First-principles data

r2SCAN ΔSCF on r2SCAN+rVV10 geometries run on α-cristobalite SiO2(101) with 4.9 single silanols per nm², O atom (in C4H13N2OV; bonded to H and V; accepting 2 H bonds from O) of the adsorbed product of the step O-V(NMe2)3* + H2O → O-V(NMe2)2(OH)* + HNMe2 (earlier: V(NMe2)4 binds at O-H and loses NMe2 as HNMe2), coverage 0.61 per nm² (remark: not checked against measurements; the product may have lower forms) finished: shift in O 1s core ionisation energy relative to oxygen attached to 2 H in H2O gas = -2.08 eV, ΔBE_initial(O 1s) vs. O bonded to 2 H in H2O(g) = 0.81 eV, screening term in ΔEB(O 1s) relative to O bound to 2 H in H2O(g) = -2.89 eV
PBEsol ΔSCF on r2SCAN+rVV10 geometries run on clean GaN(10-10), O atom (bonded to C, and to Ga of the surface) of intact adsorbed Mo(CO)6, coverage 1.01 per nm² (remark: not checked against measurements) finished: core-level O 1s binding-energy shift relative to O bonded to C in gaseous hexacarbonylmolybdenum = -2.82 eV
HSE06 ΔSCF run on HfO2/SiO2 on strained Si0.75Ge0.25(001) with the in-plane lattice constant of Si, O atom (bonded to 1 H at 0.98 Å, 1 Si at 1.70 Å and 1 Hf at 2.19 Å; bonded to the added H; 2.3 Å into the amorphous SiO2 from the SiO2/HfO2 interface nearest the channel's lower face) at interstitial H (charge +1; 2.8 Å into the amorphous SiO2 from the SiO2/HfO2 interface nearest the channel's lower face) in a stack (remark: atoms' shifts narrowly missed their lab check; one small model of the interface; the alloy is an ordered stand-in) finished: O 1s BE shift vs. the same atom without the defect = 3.13 eV
r2SCAN ΔSCF on HSE06 geometries run on amorphous HfO2 on an amorphous SiO2 substrate, O atom (bonded to 3 Hf at 2.06 to 2.12 Å; 3.6 Å from the defect's centre; 2.0 Å into the amorphous HfO2 from the interface) at an O vacancy with added H (charge +1; at the interface) in a stack (remark: atoms' shifts narrowly missed their lab check; one small model of the interface) finished: O 1s core-electron binding energy shift (ΔCEBE), zeroed at the interior average of the amorphous HfO2 film without the defect = 0.41 eV
HSE06 ΔSCF run on HfO2 on Ge(001), O atom (bonded to 1 Ge at 1.73 Å and 1 Hf at 2.00 Å with an angle of 171°; 3.7 Å from the defect's centre; 0.8 Å into the amorphous HfO2 from the interface) at a Ge dangling bond (backed by three Ge) (charge -1; 0.2 Å into the Ge from the interface) in a stack (remark: atoms' shifts narrowly missed their lab check; one small model of the interface) finished: O 1s core-electron binding energy shift (ΔCEBE), zeroed at the interior average of the amorphous HfO2 film without the defect = -0.51 eV
r2SCAN ΔSCF run on Ga2O3 in the amorphous phase, O atom (neighbours Ga at 1.87 Å (which has 4 O), Ga at 1.91 Å (4 O), Ga at 1.92 Å (3 O); 3.22 Å from the defect) at an O vacancy (charge 0; the missing O was bonded to 3 Ga; nearest metals Ga at 1.4 Å, Ga at 1.7 Å, Ga at 2.5 Å, Ga at 3.3 Å and Ga at 3.4 Å) (remark: not checked against measurements; a learned potential made the glass) finished: XPS chemical shift ΔEb of the O 1s level relative to its mean in the defect-free film = 0.13 eV
HSE06 ΔSCF on r2SCAN geometries run on low-density amorphous InGaZnO4 (5.53 g/cm³), O atom (of those within 4 Å) whose 1s level changes most at an O vacancy holding one H (charge -1; with two electrons trapped on metals) (remark: not checked against measurements; a learned potential made the glass; without the cell's charged background, about 0.2 eV higher per unit of positive charge; some sites may ionize in a larger cell; some sites aren't minima in HSE06; some sites include a lasting rearrangement of the glass; most sites are probably less stable than at charge +1) finished: mean shift in O 1s core-electron binding energy (ΔCEBE) across 29 sites, measured from the oxygen average in the defect-free film = -0.32 eV, ΔBE(O 1s) relative to the O mean in the defect-free film (min of 29 sites) = -1.30 eV, O 1s binding energy minus its mean over O atoms in the defect-free film, highest of 29 sites = 0.94 eV, ΔEB(O 1s) averaged over the 3 sites with a first coordination shell of 2 In and 2 Zn, measured from the mean O value in the film without defects = -0.58 eV
PBEsol ΔSCF on HSE06 geometries run on amorphous SiO2 on an amorphous InGaZnO4 substrate, O atom (bonded to 1 H at 0.97 Å, 1 Si at 1.67 Å and 1 Zn at 2.05 Å; bonded to the added H; at the interface) at interstitial H (charge +1; 0.6 Å into the amorphous SiO2 from the interface) in a stack (remark: atoms' shifts narrowly missed their lab check; one small model of the interface) finished: O 1s BE shift vs. the same atom without the defect = 3.39 eV, initial-state O 1s binding energy shift relative to the same atom in the defect-free structure = 2.75 eV, final-state (screening) contribution to the O 1s binding energy shift relative to the same atom in the defect-free structure = 0.64 eV
HSE06 ΔSCF run on amorphous HfO2 on an amorphous InGaZn4O7 substrate, O atom (bonded to 1 O at 1.44 Å, 1 In at 2.13 Å and 1 Hf at 2.34 Å; bonded to the added In; 1.3 Å into the amorphous HfO2 from the interface) at In on Hf's site (charge +1; 0.6 Å into the amorphous HfO2 from the interface) in a stack (remark: atoms' shifts narrowly missed their lab check; one small model of the interface; includes a wider rearrangement of the stack) finished: O 1s core-electron binding energy shift (ΔCEBE), zeroed at the interior average of the amorphous HfO2 film without the defect = 2.48 eV
r2SCAN ΔSCF run on a-In–Ga–Zn–O with cation ratio In:Ga:Zn = 1:1:2, O atom (of a hydroxyl; neighbours Zn at 2.04 Å (which has 4 O), Zn at 2.07 Å (4 O), In at 2.36 Å (5 O); H at 0.966 Å; 0.97 Å from the defect) at an O vacancy holding two H (charge +2; as one H on metal and a hydroxyl; the missing O was bonded to 1 In, 1 Ga and 2 Zn; nearest metals Zn at 2.0 Å, Zn at 2.0 Å, In at 2.2 Å, Ga at 2.4 Å and Zn at 3.4 Å) (remark: a learned potential made the glass; without the cell's charged background, about 0.2 eV higher per unit of positive charge) finished: XPS chemical shift ΔEb of the O 1s level relative to its mean in the defect-free film = 1.91 eV
LAK ΔSCF on r2SCAN geometries run on amorphous indium-zinc oxide (1:2 In:Zn), O atom (neighbours Zn at 1.91 Å (which has 4 O), Zn at 1.93 Å (4 O), In at 2.15 Å (5 O); 3.14 Å from the defect) at an O vacancy (charge +2; the missing O was bonded to 1 In and 3 Zn; nearest metals Zn at 2.5 Å, In at 2.8 Å, Zn at 2.9 Å, Zn at 3.0 Å and Zn at 3.1 Å) (remark: not checked against measurements; a learned potential made the glass; without the cell's charged background, about 0.2 eV higher per unit of positive charge) finished: XPS chemical shift ΔEb of the O 1s level relative to its mean in the defect-free film = -0.27 eV
PBEsol ΔSCF on r2SCAN geometries run on rutile (titania), tantalum replacing titanium, charge +1, atom: O with 1 Ta at 1.97 Å and 2 Ti at 2.00 Å, 2.0 Å from the defect (remark: such values missed their lab check) finished: O 1s core-level shift (CLS) referenced to the ideal bulk crystal = 0.23 eV
HSE06 ΔSCF on r2SCAN+rVV10 geometries run on hydroxylated bixbyite In2O3(111) surface with 3.4 bridging OH groups per nm², O atom (in CH4InO; bonded to H and In; accepting an H bond from O) of the adsorbed product of the step O-InMe2* + H2O → O-InMe(OH)* + CH4 (earlier: InMe3 binds at O-H and loses Me as CH4), coverage 0.56 per nm² (remark: not checked against measurements; the product may have lower forms) finished: shift in O 1s core ionisation energy relative to oxygen attached to 2 H in H2O gas = -4.11 eV
r2SCAN ΔSCF run on a-In–Ga–Zn–O with cation ratio In:Ga:Zn = 2:3:1, O atom (neighbours Ga at 1.88 Å (which has 4 O), In at 2.05 Å (5 O), In at 2.36 Å (7 O), In at 2.44 Å (6 O); 2.31 Å from the defect) at an O vacancy (charge +2; the missing O was bonded to 3 In and 1 Ga; nearest metals In at 2.4 Å, In at 2.4 Å, In at 2.5 Å, Ga at 2.6 Å and Ga at 2.6 Å) (remark: not checked against measurements; a learned potential made the glass; includes a lasting rearrangement of the glass; without the cell's charged background, about 0.2 eV higher per unit of positive charge) finished: XPS chemical shift ΔEb of the O 1s level relative to its mean in the defect-free film = 0.24 eV
PBEsol ΔSCF on r2SCAN geometries run on baddeleyite-type hafnia, complex of an oxygen vacancy and barium replacing hafnium, charge 0, on the O site with 3 Hf at 2.04 to 2.14 Å, atom: O with 2 Hf at 1.95 to 2.05 Å and 1 Ba at 2.38 Å, 2.4 Å from the defect (remark: such values missed their lab check) finished: O 1s XPS chemical shift vs. the equivalent site in the defect-free crystal = -0.71 eV, O 1s core-level shift with respect to the site-averaged pristine bulk value = -0.94 eV
HSE06 ΔSCF on r2SCAN geometries run on a-In–Ga–Zn–O with cation ratio In:Ga:Zn = 2:1:3, O atom (of a hydroxyl; neighbours In at 2.16 Å (which has 6 O), In at 2.20 Å (6 O), In at 2.36 Å (6 O); H at 0.975 Å; 0.98 Å from the defect) at interstitial H (charge +1; as a hydroxyl; nearest metals In at 2.5 Å, Zn at 2.6 Å, In at 2.6 Å, Zn at 2.7 Å and Zn at 2.8 Å) (remark: a learned potential made the glass; without the cell's charged background, about 0.2 eV higher per unit of positive charge) finished: XPS chemical shift ΔEb of the O 1s level relative to its mean in the defect-free film = 1.64 eV
PBEsol ΔSCF on r2SCAN geometries run on sinoite (disilicon dinitride oxide), copper replacing silicon, charge -3, atom: O with 1 Si at 1.55 Å and 1 Cu at 2.03 Å, 2.0 Å from the defect (remark: such values missed their lab check) finished: O 1s core-level shift (CLS) referenced to the ideal bulk crystal = -4.70 eV
r2SCAN ΔSCF run on orthorhombic Hf0.5Zr0.5O2 between TiN(111) electrodes, O atom (bonded to 2 Ti at 2.14 to 2.33 Å and 3 Zr at 2.22 to 2.37 Å; 2.4 Å from the defect's centre; 1.5 Å outside the electrode's outer plane that the polarization points towards) at a Ti vacancy (in the electrode's outer plane that the polarization points towards) in a stack (remark: atoms' shifts narrowly missed their lab check; one small model of the interface; atoms move off their sites; the stack's own moments are left out; the shift's zero is unsure by a few tenths of an eV) finished: O 1s CLS referenced to the mean line 3 to 5.5 Å from the electrode in the orthorhombic Hf0.5Zr0.5O2 without the defect = -0.24 eV
LAK ΔSCF on r2SCAN geometries run on Ru(0001)/a-SiO2/Ru(0001) (+1.1 O/nm²), O atom (bonded to 1 Nb at 1.80 Å and 1 Ru at 2.05 Å with an angle of 98°; bonded to the added Nb; 2.1 Å into the amorphous SiO2 from the electrode's outer plane) at Nb on Si's site (2.5 Å into the amorphous SiO2 from the electrode's outer plane) in a stack (remark: atoms' shifts narrowly missed their lab check; one small model of the interface; the shift's zero is unsure by a few tenths of an eV) finished: O 1s BE shift (reference: mean peak position in defect-free amorphous SiO2, 3–5.5 Å from the metal) = -2.36 eV
r2SCAN ΔSCF run on a-In–Ga–Zn–O with cation ratio In:Ga:Zn = 5:1:6, O atom (neighbours Zn at 1.95 Å (which has 4 O), Zn at 1.97 Å (4 O), Zn at 1.97 Å (4 O), Zn at 2.13 Å (4 O); 2.77 Å from the defect) at interstitial H (charge -1; as H on metal; nearest metals Zn at 1.7 Å, Zn at 1.8 Å, Zn at 2.9 Å, Zn at 2.9 Å and In at 3.1 Å) (remark: not checked against measurements; a learned potential made the glass; usually not the lowest form at this charge; without the cell's charged background, about 0.2 eV higher per unit of positive charge) finished: XPS chemical shift ΔEb of the O 1s level relative to its mean in the defect-free film = 0.02 eV
HSE06 ΔSCF run on amorphous Al2O3 on amorphous InGa3Zn2O8, O atom (bonded to 2 Al at 1.76 to 1.78 Å and 1 Ga at 1.85 Å; 2.0 Å from the defect's centre; 0.5 Å into the amorphous Al2O3 from the interface) at an O vacancy (charge +2; 1.9 Å into the amorphous Al2O3 from the interface) in a stack (remark: atoms' shifts narrowly missed their lab check; one small model of the interface) finished: O 1s core-electron binding energy shift (ΔCEBE), zeroed at the interior average of the amorphous Al2O3 film without the defect = 0.78 eV
LAK ΔSCF on r2SCAN geometries run on amorphous indium-gallium oxide (2:1 In:Ga), O atom (of a hydroxyl; neighbours Ga at 1.90 Å (which has 5 O), In at 2.08 Å (5 O); H at 0.987 Å; 0.99 Å from the defect) at interstitial H (charge +1; as a hydroxyl; nearest metals Ga at 2.5 Å, In at 2.7 Å, In at 2.8 Å, Ga at 3.1 Å and In at 3.1 Å) (remark: a learned potential made the glass; includes a lasting rearrangement of the glass; without the cell's charged background, about 0.2 eV higher per unit of positive charge) finished: XPS chemical shift ΔEb of the O 1s level relative to its mean in the defect-free film = 1.95 eV
r2SCAN ΔSCF run on amorphous In-Ga-Zn oxide (In:Ga:Zn = 1:4:1), O atom (neighbours Ga at 1.81 Å (which has 4 O), Zn at 1.92 Å (4 O), Zn at 1.97 Å (4 O); 2.63 Å from the defect) at an O vacancy (charge +2; the missing O was bonded to 2 Ga and 2 Zn; nearest metals Ga at 2.0 Å, Zn at 2.4 Å, Ga at 2.8 Å, Zn at 2.9 Å and Zn at 3.3 Å) (remark: not checked against measurements; a learned potential made the glass; without the cell's charged background, about 0.2 eV higher per unit of positive charge) finished: XPS chemical shift ΔEb of the O 1s level relative to its mean in the defect-free film = -0.15 eV
PBEsol ΔSCF on HSE06 geometries run on amorphous Hf0.5Zr0.5O2 on an amorphous SiO2 substrate, O atom (bonded to 2 Hf at 1.91 to 1.98 Å with an angle of 119°; 2.3 Å from the defect's centre; 0.2 Å into the amorphous SiO2 from the interface) at interstitial H (charge -1; 2.5 Å into the amorphous SiO2 from the interface) in a stack (remark: atoms' shifts narrowly missed their lab check; one small model of the interface; includes this model's interface dipole) finished: O 1s core-electron binding energy shift (ΔCEBE), zeroed at the interior average of the amorphous Hf0.5Zr0.5O2 film without the defect = -1.03 eV, initial-state contribution to the O 1s core-level shift relative to the mean line position inside defect-free amorphous Hf0.5Zr0.5O2 = -1.23 eV, final-state term in ΔEB(O 1s), taking the interior mean of the defect-free amorphous Hf0.5Zr0.5O2 as zero = 0.20 eV
RPBE ΔSCF on r2SCAN+rVV10 geometries run on bare Ni(111), O atom (in ClMoO2; bonded to Mo, and to 2 Ni of the surface) of reacted MoO2Cl2 (split into ClMoO2 (on Ni) and Cl (on Ni)), coverage 1.20 per nm² (remark: not checked against measurements; other products may be lower) finished: O 1s BE shift (after adding the work function of the surface without adsorbates, reference: O attached to Mo in MoO2Cl2 vapor) = -3.02 eV
PBEsol ΔSCF on r2SCAN+rVV10 geometries run on H-terminated 4H-SiC(000-1) (one H per surface C), O atom (in HO2; bonded to H and O) of reacted O2 (turned into HO2 (with H from the slab, on C)), coverage 1.02 per nm² (remark: not checked against measurements; other products may be lower; less sure, as electrons probably drifted into a level that the hole pulls down) finished: shift in O 1s core ionisation energy relative to oxygen attached to 2 H in H2O gas = -3.87 eV
r2SCAN ΔSCF run on amorphous indium-zinc oxide (1:1 In:Zn), O atom (neighbours Zn at 1.94 Å (which has 4 O), Zn at 2.04 Å (4 O), In at 2.17 Å (6 O), In at 2.45 Å (4 O); 3.85 Å from the defect) at an O vacancy (charge 0; the missing O was bonded to 1 In and 2 Zn; nearest metals Zn at 1.7 Å, In at 1.8 Å, Zn at 2.3 Å, Zn at 3.4 Å and Zn at 3.5 Å) (remark: not checked against measurements; a learned potential made the glass; the structure isn't a minimum in HSE06) finished: XPS chemical shift ΔEb of the O 1s level relative to its mean in the defect-free film = -0.41 eV
r2SCAN ΔSCF run on amorphous indium-zinc oxide (1:3 In:Zn), O atom (of a hydroxyl; neighbours Zn at 2.02 Å (which has 4 O), Zn at 2.06 Å (4 O), In at 2.20 Å (5 O); H at 0.990 Å; 0.99 Å from the defect) at interstitial H (charge +1; as a hydroxyl; nearest metals Zn at 2.4 Å, Zn at 2.4 Å, Zn at 2.6 Å, Zn at 2.6 Å and In at 2.6 Å) (remark: a learned potential made the glass; without the cell's charged background, about 0.2 eV higher per unit of positive charge) finished: XPS chemical shift ΔEb of the O 1s level relative to its mean in the defect-free film = 1.86 eV
LAK ΔSCF on r2SCAN geometries run on a-In–Ga–Zn–O with cation ratio In:Ga:Zn = 3:2:1, O atom (of a hydroxyl; neighbours In at 2.23 Å (which has 6 O), In at 2.27 Å (6 O), In at 2.27 Å (6 O); H at 0.972 Å; 0.97 Å from the defect) at interstitial H (charge -1; as a hydroxyl; nearest metals In at 2.6 Å, In at 2.6 Å, Ga at 2.7 Å, In at 2.7 Å and Ga at 3.0 Å) (remark: a learned potential made the glass; it may ionize in a larger cell; metals trap two of the electrons, and in HSE06 such forms are almost never as stable as charge +1; without the cell's charged background, about 0.2 eV higher per unit of positive charge) finished: XPS chemical shift ΔEb of the O 1s level relative to its mean in the defect-free film = 1.39 eV
r2SCAN ΔSCF run on amorphous gallium-zinc oxide (5:1 Ga:Zn), O atom (neighbours Ga at 1.91 Å (which has 4 O), Ga at 1.92 Å (4 O), Ga at 1.95 Å (5 O); 1.63 Å from the defect) at an O vacancy (charge +2; the missing O was bonded to 2 Ga and 1 Zn; nearest metals Ga at 1.8 Å, Zn at 2.4 Å, Ga at 2.5 Å, Ga at 3.2 Å and Ga at 3.5 Å) (remark: not checked against measurements; a learned potential made the glass; without the cell's charged background, about 0.2 eV higher per unit of positive charge) finished: XPS chemical shift ΔEb of the O 1s level relative to its mean in the defect-free film = 0.50 eV
PBEsol ΔSCF on HSE06 geometries run on amorphous HfO2 on an amorphous InGa3Zn2O8 substrate, O atom (bonded to 1 H at 0.96 Å and 2 Ga at 1.86 to 1.99 Å; bonded to the added H; 3.7 Å into the amorphous InGa3Zn2O8 from the interface) at an O vacancy with added H (charge +3; 4.2 Å into the amorphous InGa3Zn2O8 from the interface) in a stack (remark: atoms' shifts narrowly missed their lab check; one small model of the interface; includes a wider rearrangement of the stack; atoms move off their sites; the passivant doesn't stay bonded at the defect) finished: O 1s BE shift vs. the same atom without the defect = 2.44 eV, initial-state O 1s binding energy shift relative to the same atom in the defect-free structure = 1.63 eV, final-state (screening) contribution to the O 1s binding energy shift relative to the same atom in the defect-free structure = 0.81 eV
r2SCAN ΔSCF run on amorphous In-Ga-Zn oxide (In:Ga:Zn = 3:1:1), O atom (neighbours In at 2.03 Å (which has 5 O), In at 2.04 Å (5 O), In at 2.16 Å (6 O); 3.88 Å from the defect) at an O vacancy (charge 0; the missing O was bonded to 1 In and 2 Ga; nearest metals In at 1.4 Å, Ga at 1.8 Å, Ga at 2.3 Å, In at 3.5 Å and In at 3.5 Å) (remark: not checked against measurements; a learned potential made the glass; it may ionize in a larger cell) finished: XPS chemical shift ΔEb of the O 1s level relative to its mean in the defect-free film = -0.62 eV